Computed values

We ran PBEsol on MnGe4S5 (space group I4) (non-spin-polarized) and found that its lattice parameter a is 8.149 Å, its c-axis length is 5.387 Å, its density ρ is 4.695 g/cm3 and its avg. NN distance rNN is 2.340 Å.

In the lab, unstrained BaMoO4 (I41/a) shows a density of 4.975 g/cm³ (298 K). In the lab, unstrained BaMoO4 (tetragonal, I41/a) shows a = 5.581, c = 12.819 Å (ball-milled 30 min at 850 rpm, 27 nm crystallites, powder XRD). We ran HSE06 on tetragonal barium molybdate (biaxially strained by -3% in the (001) plane) and found that its lattice parameter a is 5.454 Å, its c-axis length is 13.18 Å, its density ρ is 5.036 g/cm3, its avg. NN distance rNN is 1.917 Å, its shortest O nearest-neighbour distance is 1.757 Å and its distance from O to its farthest first-shell neighbor is 1.757 Å.